Compound & Symmetry & Case & Method & Remark & E$_{form}$ [eV] \\
\hline
NbW2Mo2C5 & P3m1 & neutral W vacancy (site 2 of 2), 40-atom cell, from the pure elements & DFT-PBEsol & - & 6.3 \\
rhombohedral aluminum carbide & R$\bar{3}$m, #166 & neutral aluminum-on-carbon antisite defect (6-fold site), biaxially strained by -1.5% in the (0001) plane, supercell of 28 atoms, carbon-rich & DFT-PBEsol & - & 5.5 \\
SnSi2Ge3 & P3m1 & neutral Si vacancy (site 2 of 2), 24-atom cell, from the pure elements & DFT (LDA) & doubtful: it includes the strain energy of another functional's geometry & 2.3 \\
W2Mo & P-3m1 & neutral Mo vacancy, 27-atom cell, Mo-rich & DFT (LDA) & doubtful: it includes the strain energy of another functional's geometry & 3.5 \\
AlGa$_5$As$_6$ & Pm, #6 & neutral arsenic vacancy (site 4 of 6), 24-atom supercell, referenced to the pure elements & PET-OMat-S (machine-learned potential) & - & 2.9 \\
SnGeSSe & R3m, #160 & neutral tin-on-sulfur antisite defect, 28-atom supercell, referenced to the pure elements & DFT-PBEsol & doubtful & 1.9 \\
PdRuSi$_4$ & R$\bar{3}$m, #166 & neutral silicon vacancy (10-fold site), 24-atom supercell, referenced to the pure elements & DFT (r2SCAN) & - & 1.2 \\
antimony telluride & Pnma, #62 & neutral tellurium vacancy (site 2 of 3), 40-site supercell, μ_Sb at the Sb-rich limit & PBE+D3(BJ) & - & 1.4 \\
magnesium oxide & I4/mmm, #139 & neutral magnesium vacancy, biaxially strained by -1.2% in the (001) plane, supercell of 32 atoms, magnesium-rich & MACE-MPA-0 (machine-learned potential) & - & 6.9 \\
NaPt3B & P6/mmm & neutral B vacancy, 30-atom cell, from the pure elements & DFT (r2SCAN) & - & 1.8 \\
La2C3 & I-43d & neutral C vacancy, 40-atom cell, La-rich & DFT-PBEsol & doubtful: it includes the strain energy of another functional's geometry & 0.4 \\
Pt8Ge3Si5 & Pm & neutral Pt vacancy (site 1 of 6), 32-atom cell, from the pure elements & DFT (r2SCAN) & - & 1.7 \\
NbYSi$_4$ & Amm2, #38 & neutral interstitial carbon atom, 30-atom supercell, referenced to the pure elements & PET-MAD-S 1.6 (machine-learned potential) & - & 2.2 \\
SnSi$_5$Ge$_6$ & P3m1, #156 & neutral interstitial oxygen atom, 36-atom supercell, referenced to the pure elements & SevenNet-0 (machine-learned potential) & - & -2.0 \\
Sb$_4$SeTe$_5$ & P$\bar{1}$, #2 & neutral interstitial antimony, 30-atom supercell, referenced to the pure elements & PET-OMat-S (machine-learned potential) & doubtful: it includes the strain energy of another functional's geometry & 2.2 \\
anatase TiO2 & I41/amd & neutral O vacancy, 30-atom cell, O-rich & MACE-MPA-0+D3(BJ) (machine-learned potential) & - & 5.0 \\
L12 Fe$_3$Al & - & neutral iron-on-aluminum antisite defect, 32-site supercell, μ_Fe at the Fe-rich limit & DFT-PBE & doubtful: it includes the strain energy of another functional's geometry & 0.9 \\
In$_5$NP$_2$As$_2$ & Cm, #8 & neutral indium vacancy (site 2 of 5), 30-atom supercell, referenced to the pure elements & PET-OMat-S+D3(BJ) (machine-learned potential) & - & 3.0 \\
PdCo$_5$ & Cm, #8 & neutral palladium-on-cobalt antisite defect (site 2 of 5), 36-site supercell, μ_Pd at the Pd-rich limit & DFT (r2SCAN) & doubtful: it includes the strain energy of another functional's geometry & 0.3 \\
ZrHf$_3$O$_8$ & Amm2, #38 & neutral oxygen vacancy (site 1 of 6), 24-atom supercell, referenced to the pure elements & SevenNet-l3i5 (machine-learned potential) & - & 6.1 \\
W2MoSi6 & C222 & neutral Mo vacancy, 36-atom cell, from the pure elements & PET-OMAD-S+D3(BJ) (machine-learned potential) & - & 3.5 \\
Sn$_3$Ge$_3$Si$_4$ & Cm, #8 & neutral silicon-on-germanium antisite defect (next to 1 Ge and 3 Si), 30-atom supercell, referenced to the pure elements & PET-OMat-S (machine-learned potential) & - & 0.1 \\
BiSbTe$_3$ & - & neutral tellurium vacancy (next to 2 Bi and 1 Sb) in a sheet, 20-atom supercell, referenced to the pure elements & DFT (LDA) & doubtful: it includes the strain energy of another functional's geometry & 1.3 \\
andalusite (Al$_2$SiO$_5$) & - & neutral oxygen vacancy (site 2 of 4), 32-atom supercell, referenced to the pure elements & DFT-PBEsol & - & 5.8 \\